Zr4Co2In5 (space group P2/m) / r2SCAN / magnetization M 0.0 Bohr magnetons per atom